First-principles data

| Formula | Space group | Case | Method | Remark | Result |
|---|---|---|---|---|---|
| (111)-oriented germanium in which every top surface atom carries one H atom | - | etch step (*Ge)SiBr3 → *GeBr + SiBr2(g) (SiBr2 leaving), cell area 1.25 nm² | r2SCAN+rVV10 | - | ΔZPE of reaction to the separated products -0.05 eV |
| HfNI3/HfN(100) with mixed Hf/N termination | - | - | rev-vdW-DF2 | this method missed its lab check | formation energy ΔEf with respect to solid hafnium and gaseous HI, NH3 and H2 -8.30 eV |
| amorphous InGaZnO_x (In/Ga/Zn molar ratio 2/1/2) | - | Zn atom (bonded to 5 O; to 4 O without the defect; 2.50 Å from the defect) at interstitial H (charge -1; as a hydroxyl; nearest metals Zn at 2.5 Å, In at 2.7 Å, In at 2.8 Å, In at 3.0 Å and Zn at 3.1 Å) | DFT (r2SCAN) | such values missed their lab check; a learned potential made the glass; metals trap two of the electrons, and in HSE06 such forms are almost never as stable as charge +1; includes a lasting rearrangement of the glass | C_Q(⁶⁷Zn) -17.2 MHz; quadrupolar asymmetry 0.42 |
| the reaction SiH(CH3)3* → SiH(CH3)2* + CH3* on Cu(111) | - | - | RPBE//rev-vdW-DF2 | a lower path, on which other bonds change too, may exist; only an estimate, as no saddle converged | transition-state energy relative to the gas-phase reactant 1.87 eV |
| Si(100)-(2×1), with one H on each dimer atom | - | etch step (*Si)2(*SiH)SiH + F2(g) → (*Si)(*SiH)SiHF + *SiF (F2 breaking the Si-Si back bond; doped with P; P in place of a subsurface Si, two bonds from the site), 1.18 nm² cell | r2SCAN+rVV10 | not checked against measurements; a state is metallic, and so sensitive to the k-mesh; for very heavy doping, and the dopant's effect is uncertain by about 0.1 eV | product energy relative to the separated reactants -6.86 eV |
| Ta | No. 229 | tin atoms randomly occupying tantalum lattice sites, N_defects/N_sites = 6.0/100 | DFT (PBEsol) | - | DOS at EF 1.1 states/(eV atom) |
| SiHCl2 adsorbed on Ru/Si-terminated CsCl-type RuSi(110) precovered with 6.2 CO per nm² | - | supercell area of 0.97 nm² | optB88-vdW//rev-vdW-DF2 | the same calculation in rev-vdW-DF2 missed its lab check on clean surfaces | energy of formation from HCl(g), SiH4(g) and H2(g) -2.80 eV; adsorption energy penalty vs. the clean surface (positive = weaker binding) 0.26 eV |
| an O dangling bond (backed by one Si) with added OH near the interface of SiO2 on Si(001) (model 2) | - | 3.8 Å into the amorphous SiO2 from interface 2 | hybrid DFT (HSE06) | one site in one model; the site was built around H, so may be tight; a lower structure may be missing; not checked against measurements | Eb (positive if bound) relative to an isolated OH radical at fixed charge 0 2.01 eV |
| α-Al2O3 | R-3c | Hf on Al's site next to a vacancy of O, charge -2, spin 1/2, about C1 symmetry, nucleus: O with 4 Al at 1.88 to 1.93 Å, 3.38 Å from the atom with the most spin | hybrid DFT (HSE06) | - | a_iso(¹⁷O) -31.0 MHz; electron–nuclear dipolar coupling constant T for ¹⁷O (A∥ = A_iso + 2T) -2.94 MHz; atomic spin population (Voronoi partitioning) 0.028 electrons; s contribution to the site's PAW-sphere spin magnetisation 0.003 electrons; p-orbital spin population in the atom's PAW sphere 0.013 electrons |
| TiCpCl adsorbed on Si/Ti-terminated C54-TiSi2(131) (axes a < b < c) | - | - | rev-vdW-DF2 | this method missed its lab check | formation energy ΔEf with respect to solid titanium and gaseous CH4, HCl and H2 0.63 eV |
| bare Co(0001) | - | surface Co atom (bonded to 9 Co, and to Cl of the adsorbate; level with the adsorbate-free surface's top heavy atom; one of 9 alike) beside the adsorbed product of the step MoCl3* → MoCl2* + Cl* (earlier: MoCl5 dissociates at its bond to Cl, then the fragment gives Cl to the face), coverage 1.19 per nm² | r2SCAN ΔSCF on r2SCAN+rVV10 geometries | its lab check passed, but had no case like this; its calibration, in a metal, may not carry over; the product may have lower forms; about the mean of a spin-split line | Co 2p3/2 core-level binding energy relative to EF (calibrated against one experimental peak) 778.23 eV |
| a Si vacancy near the interface of HfO2/SiO2 on Si(001) | - | 7.2 Å into the Si from interface 1, the upper (001) face of Si against SiO2, at a site bonded to 4 Si | hybrid DFT (HSE06) | one site in one model; the defect moves or rebonds away from this site; this method missed its lab check; includes rebonding | charge transition level above the Si VBM for -1 → -2, at the fixed geometry of the initial charge state 1.15 eV; E_rel (q: -1 → -2, after the vertical transition) 0.20 eV; charge transition level above the Si VBM for -2 → -1, at the fixed geometry of the initial charge state 0.68 eV; E_rel (q: -2 → -1, after the vertical transition) 0.27 eV; ΔQ (-1/-2) 3.9 amu^½ Å |